Simulation summary

Crystal	Space group	Case	Theory	Result	experimental value
GaV(BO3)2	R-3, #148	-	r2SCAN	highest magnetic moment on any atom 1.58 μ_B; magnetization 0.27 T; lowest energy among non-FM spin configurations, referenced to FM 1 meV per magnetic atom	-
Zr3InN	Pm-3m, #221	-	PBEsol	formation energy from the elements -0.97 eV atom⁻¹	-
ScMgTiB6	P6mm	-	r2SCAN	theoretical band gap 0.00 eV	-
Re8OsPt	Pm	-	r2SCAN	bulk modulus 388 GPa	-
dimolybdenum nitride	R-3m, #166	-	rev-vdW-DF2	formation energy from the elements -0.36 eV atom⁻¹	Mo2N (phase not stated): formation enthalpy = -19.5 kcal/mol, or -0.282 eV/atom (298.15 K, combustion calorimetry)
AgScSe2	R-3m, #166	-	r²SCAN+rVV10	theoretical density 5.95 g cm⁻³; energy above the convex hull of competing phases 38 meV per atom; cohesive energy Ec 4.44 eV atom⁻¹	AgScSe2 (orthorhombic, AgErSe2 type, P212121): density = 5.33 g/cm³ (X-ray density)
InSiAsO6	P312, #149	-	HSE06	average volume per atom 9.9 Å^3/atom	-
Ge5Se2	Cmmm, #65	-	r²SCAN+rVV10	average volume per atom 25.8 Å^3/atom	-
Ti2WReN4	P-6m2, #187	-	r2SCAN	shear modulus of elasticity 218 GPa; E 540 GPa	-
Nb3PoBr3Cl4	P3m1, #156	-	r²SCAN+rVV10	theoretical density 4.91 g cm⁻³; energy above the convex hull of competing phases 34 meV per atom; cohesive energy Ec 4.22 eV atom⁻¹	-
ringwoodite (magnesium orthosilicate)	-	(2 1 1) surface	r2SCAN	surface energy σ 1.75 J/m^2	-
Be2Mn2Al3Rh5Se16	P2/m, #10	-	r2SCAN	total magnetic moment per atom 0.00 μ_B/atom	-